Calculated properties

Crystal; Space group; Case; Functional; Remark; Result
Sr2IrGaO6; C2/m; -; rMS-RPBEl; -; "mean density of states in a window of roughly ±0.4 eV centred on E_F 0.382 states/eV per atom; spin polarization ratio near the Fermi energy -48.99 %; largest atomic spin magnetic moment 1.070 μ_B"
Sc3Cu2Zn; P-3m1; neutral O interstitial, 36-atom cell; r2SCAN; -; mean density of states in a window of roughly ±0.4 eV centred on E_F 0.712 states/eV per atom
BaMg₂Au; R3m, No. 160; Pd-for-Au substitution, 1 in 8; TM; -; mean density of states in a window of roughly ±0.4 eV centred on E_F 0.711 states/eV per atom
Pd3Ag13; Amm2; Zn substituting for Pd (next to 11 Ag and 1 Pd), 1 in 6; HSE06; -; mean density of states in a window of roughly ±0.4 eV centred on E_F 0.233 states/eV per atom
ordered HfSe₁.₇₅Te₀.₂₅; P3m1, No. 156; neutral Te interstitial, 36-atom cell; optB88-vdW; -; mean density of states in a window of roughly ±0.4 eV centred on E_F 0.164 states/eV per atom
LaRh2Si2; Fmmm; -; HSE06; -; mean density of states in a window of roughly ±0.4 eV centred on E_F 0.343 states/eV per atom
L12 FePt3; Pm-3m; Sc substituting for Pt, 16.7% Sc; rev-vdW-DF2; not the ground state; "mean density of states in a window of roughly ±0.4 eV centred on E_F 0.940 states/eV per atom; spin polarization ratio near the Fermi energy -49.43 %; net spin magnetic moment per cell 6.647 μ_B; largest atomic spin magnetic moment 2.845 μ_B"
Zr₁₅C₁₁NO₃; Cm, No. 8; -; HSE06; -; mean density of states in a window of roughly ±0.4 eV centred on E_F 0.247 states/eV per atom
BaPdZnAl; R3m, No. 160; neutral Pd-on-Zn antisite, 32-atom cell; optB88-vdW; -; mean density of states in a window of roughly ±0.4 eV centred on E_F 0.679 states/eV per atom
Ba₃LaO₄; C2/m, No. 12; neutral N interstitial, 32-atom cell; r2SCAN; -; mean density of states in a window of roughly ±0.4 eV centred on E_F 0.125 states/eV per atom
PtNi₂Cu₃Al₆; Fmm2, No. 42; Au-for-Cu substitution (next to 8 Al, 4 Cu and 2 Ni), 1 in 6; HSEsol; -; mean density of states in a window of roughly ±0.4 eV centred on E_F 0.183 states/eV per atom
PtVMoSe₆; -; 2D slab; MS-PBEl; -; mean density of states in a window of roughly ±0.4 eV centred on E_F 0.397 states/eV per atom
ordered Sr₀.₅Ca₀.₅MgCoGa₂; P4/mmm, No. 123; -; r2SCAN+rVV10; -; "mean density of states in a window of roughly ±0.4 eV centred on E_F 0.304 states/eV per atom; spin polarization ratio near the Fermi energy 36.03 %; largest atomic spin magnetic moment 0.919 μ_B"
TaNb₂Mo₃; Pmma, No. 51; neutral Ta-on-Nb antisite (next to 4 Mo and 4 Nb), 24-atom cell; HSE06; -; mean density of states in a window of roughly ±0.4 eV centred on E_F 0.642 states/eV per atom
TiNiZnIn; F4̄3m, No. 216; neutral Ti-on-Ni antisite, 32-atom cell; GAM; -; mean density of states in a window of roughly ±0.4 eV centred on E_F 0.605 states/eV per atom
Ti₄C₃Sb; P6₃/mmc, No. 194; -; PBEsol; -; mean density of states in a window of roughly ±0.4 eV centred on E_F 0.401 states/eV per atom
PtPd₃In₄; R3, No. 146; -; r2SCAN+SOC; -; mean density of states in a window of roughly ±0.4 eV centred on E_F 0.285 states/eV per atom
ZrMo₂VS₈; Pmm2, No. 25; As-for-S substitution (next to 2 Mo and 1 V), 1 in 16; optB88-vdW; -; mean density of states in a window of roughly ±0.4 eV centred on E_F 0.602 states/eV per atom
Lu3Sc3In2O; Fmm2; -; PBEsol; -; "mean density of states in a window of roughly ±0.4 eV centred on E_F 0.926 states/eV per atom; energy of mixing ΔE_mix (reference states: Sc₆In₂O and Lu₆In₂O, both in space group Fm3̄m) 10.52 meV atom⁻¹"
Ba₄Ag₃Ga; Pmm2, No. 25; neutral vacant Ag site (site 1 of 3), 32-atom cell; r2SCAN+D4; -; mean density of states in a window of roughly ±0.4 eV centred on E_F 0.808 states/eV per atom
AgAl2Te4; P-42m; neutral N interstitial, 28-atom cell; PBEsol; -; mean density of states in a window of roughly ±0.4 eV centred on E_F 0.374 states/eV per atom
Zr4N3; R3m; -; PBEsol; -; mean density of states in a window of roughly ±0.4 eV centred on E_F 0.458 states/eV per atom
V₇Ru; Im3̄m, No. 229; neutral Ru-on-vanadium antisite (next to 2 Ru and 6 V), 32-atom cell; r2SCAN; -; mean density of states in a window of roughly ±0.4 eV centred on E_F 1.170 states/eV per atom
Ba₃Ga₂; P4/mbm, No. 127; -; r2SCAN+SOC; -; mean density of states in a window of roughly ±0.4 eV centred on E_F 1.121 states/eV per atom